Simulation summary

[r²SCAN+rVV10] SbH3F8 (space group P21, no. 4): mean Bader effective charge QB of Sb = 3.39 e, mean Bader effective charge QB of H = 0.76 e, mean Bader effective charge QB of F = -0.71 e
[r²SCAN] TaFeZn (space group R-3m, no. 166): mean Bader effective charge QB of Ta = 0.74 e, mean Bader effective charge QB of Fe = -0.38 e, mean Bader effective charge QB of Zn = -0.36 e
[r²SCAN] Y2RuGa (space group P4/mmm, no. 123): mean Bader effective charge QB of Y = 1.52 e, mean Bader effective charge QB of Ru = -1.80 e, mean Bader effective charge QB of Ga = -1.25 e
[r²SCAN] La2YGaO (space group P4/mmm, no. 123): mean Bader effective charge QB of La = 1.06 e, mean Bader effective charge QB of Y = 1.27 e, mean Bader effective charge QB of Ga = -1.87 e, mean Bader effective charge QB of O = -1.53 e
[r²SCAN] Y2AlGe3 (space group Pnma, no. 62): mean Bader effective charge QB of Y = 1.62 e, mean Bader effective charge QB of Al = 1.51 e, mean Bader effective charge QB of Ge = -1.58 e
[r²SCAN] Sc3HfGeSi7 (space group Pmm2, no. 25): mean Bader effective charge QB of Sc = 1.48 e, mean Bader effective charge QB of Hf = 1.48 e, mean Bader effective charge QB of Ge = -1.05 e, mean Bader effective charge QB of Si = -0.69 e
[r²SCAN+rVV10] Ba2CdSbP (space group P21/m, no. 11): mean Bader effective charge QB of Ba = 1.34 e, mean Bader effective charge QB of Cd = 0.13 e, mean Bader effective charge QB of Sb = -1.25 e, mean Bader effective charge QB of P = -1.55 e
[r²SCAN] V14WAl (space group Cmmm, no. 65): mean Bader effective charge QB of V = 0.12 e, mean Bader effective charge QB of W = -1.47 e, mean Bader effective charge QB of Al = -0.18 e
[r²SCAN] Sr2PtGa7 (space group P-4m2, no. 115): mean Bader effective charge QB of Sr = 1.38 e, mean Bader effective charge QB of Pt = -1.24 e, mean Bader effective charge QB of Ga = -0.22 e
[r²SCAN+rVV10] C12H18ClIrO (space group P-1, no. 2): mean Bader effective charge QB of Ir = 0.79 e, mean Bader effective charge QB of H = 0.04 e, mean Bader effective charge QB of C = 0.02 e, mean Bader effective charge QB of O = -1.22 e, mean Bader effective charge QB of Cl = -0.56 e
[r²SCAN] Sr8AuGa2 (space group C2/m, no. 12): mean Bader effective charge QB of Sr = 1.05 e, mean Bader effective charge QB of Au = -2.87 e, mean Bader effective charge QB of Ga = -2.78 e
[r²SCAN+rVV10] La6YTe8 (space group Fm-3m, no. 225): mean Bader effective charge QB of La = 1.55 e, mean Bader effective charge QB of Y = 1.78 e, mean Bader effective charge QB of Te = -1.39 e
[r²SCAN] HP-LaPdSn: mean Bader effective charge QB of La = 1.45 e, mean Bader effective charge QB of Pd = -1.11 e, mean Bader effective charge QB of Sn = -0.34 e
[r²SCAN] Ru2Si (space group Pnma, no. 62): mean Bader effective charge QB of Ru = -0.37 e, mean Bader effective charge QB of Si = 0.75 e
[r²SCAN] MnRh2Pt3 (space group C2/c): mean Bader effective charge QB of Mn = 1.01 e, mean Bader effective charge QB of Rh = 0.10 e, mean Bader effective charge QB of Pt = -0.41 e
[r²SCAN] Ti3NiRhIrGa3 (space group P-6, no. 174): mean Bader effective charge QB of Ti = 1.47 e, mean Bader effective charge QB of Ni = -0.86 e, mean Bader effective charge QB of Rh = -1.52 e, mean Bader effective charge QB of Ir = -1.81 e, mean Bader effective charge QB of Ga = -0.07 e